First-principles data

1. SiO₂/4H-SiC (polar faces), O vacancy (charge 0; 1.7 Å into the amorphous SiO2 from the interface at the C face (000-1) of 4H-SiC; nearest its centre are Si at 1.5 Å, Si at 1.5 Å and O at 2.3 Å) in a stack: PBEsol on HSE06 geometries (remark: atoms' shifts narrowly missed their lab check; one small model of the interface) defect-induced C 1s core-level binding energy shift (initial-state approximation, single atom at 2.9 Å from the defect centre, higher-valued of 2 groups there) 0.02 eV, defect-induced initial-state O 1s core-level shift for one atom 2.9 Å from the defect center -0.12 eV, defect-induced initial-state Si 2p core-level shift for one atom 3.1 Å from the defect center -0.06 eV, defect-induced initial-state C 1s core-level shift for one atom 3.4 Å from the defect center 0.07 eV, defect-induced initial-state Si 2p core-level shift for one atom 3.6 Å from the defect center 0.07 eV, defect-induced initial-state Si 2p core-level shift for one atom 3.7 Å from the defect center 0.14 eV